First-principles data

[vdW-DF2] C6H5NH2 adsorbed on bare Ni(100), intact molecule, surface coverage 1.04 nm^-2: shortest bond from adsorbate C to surface Ni = 2.10 Å